Computed values

We ran r²SCAN on an ordered SrSn0.5Ge0.5(10-1) slab (No. 11) (top layer 2 Sr, then SnGe) and found that its surface formation energy is 0.4 J m⁻².

When YWN3 (No. 15) is calculated with r²SCAN, the energy above the hull (EAH) is 14 meV per atom, the energy of cohesion is 6.50 eV atom⁻¹, the theoretical density is 6.90 g cm⁻³ and the formation enthalpy with spin-orbit coupling is -1.198 eV atom⁻¹.

When a Si–vacancy defect pair (Si(Ge)–V(O)) in hexagonal germanium dioxide is calculated with HSE06, the pairing energy (Fermi level at the conduction band minimum, isolated defects minus complex) is -1.02 eV and the pairing energy (neutral defects, isolated defects minus complex) is -1.02 eV.

We ran r²SCAN+rVV10 on aluminum thiophosphate (No. 12) and found that its dNN(P–S) is 2.03 angstrom and its dNN(Al–S) is 2.36 angstrom.